Simulation summary

When ordered Sc0.5Al0.5N (space group P-4m2) (biaxially strained by +1% in the (110) plane) is calculated with DFT (r2SCAN), the ΔE vs. the undeformed cell is 1.196 meV/atom and the average in-plane stress (σ_xx + σ_yy)/2 (tensile > 0) is 1.607 GPa.